Sr2MnBiO6 in Fm-3m, no. 225 | PBE+U | volume 13.8 Å³ per atom
NiAl6 in R-3m, no. 166 | GGA-PBEsol | volume 15.0 Å³ per atom
Co2AlO4 in Imma, no. 74 | SevenNet-0 (machine-learned potential) (remark: not the ground state) | volume 10.2 Å³ per atom
Ti3VSi4 in Pmmm, no. 47, under uniaxial strain of +1.2% in the [100] direction | GGA-PBEsol | volume 13.8 Å³ per atom